| Formula | Case | Functional | Remark | Result |
|---|---|---|---|---|
| melt-quenched amorphous 95SiO2–5ZnO (mol%) | - | r2SCAN+rVV10 | a learned potential made the glass | electronic dielectric constant 2.16; static dielectric constant 3.97 |
| a-Co77Ta14P9 | - | DFT (r2SCAN) | a learned potential made the glass; some cells are partly ordered | density 10.4 g/cm³ |
| melt-quenched amorphous 52.1ZrO2–43.8TiO2–4.2La2O3 (mol%) | - | r2SCAN+rVV10 | a learned potential made the glass | harmonic heat capacity (500 K) 0.607 J/(g K); harmonic heat capacity (600 K) 0.628 J/(g K) |
| melt-quenched amorphous La40O60 | Lu substitutional on La (LuLa), mean over sites | hybrid DFT (HSE06) | this method failed its lab check; a learned potential made the glass | transition level above valence band (+1/0) 0.66 eV; transition level below conduction band (+1/0) 4.08 eV |
| melt-quenched amorphous 85.1SiO2–14.9P2O5 (mol%) | - | r2SCAN+rVV10 | a learned potential made the glass; the cells have voids | harmonic heat capacity (500 K) 0.963 J/(g K); harmonic heat capacity (600 K) 1.03 J/(g K) |
| melt-quenched amorphous Al25Si12.5O62.5 | C substitutional on O (CO), mean over sites | hybrid DFT (HSE06) | this method missed its lab check; a learned potential made the glass; HSE06 spreads holes too much in silica | vertical level above valence band (charge 0 to -1) 5.30 eV; vertical level below conduction band (charge 0 to -1) 0.39 eV; vertical level above valence band (charge -1 to 0) 0.97 eV; vertical level below conduction band (charge -1 to 0) 4.78 eV; vertical level above valence band (charge -1 to -2) 5.46 eV; vertical level below conduction band (charge -1 to -2) 0.28 eV |